ordered Si0.5Ge0.5 [Pmma, No. 51]; GGA-PBEsol; volume: 21.4 Å³/atom